Calculated properties

PBE predicts that A15 Nb₃Pt has an electronic DOS in a window of about ±0.2 eV centered on the Fermi energy of 1.263 states/eV per atom.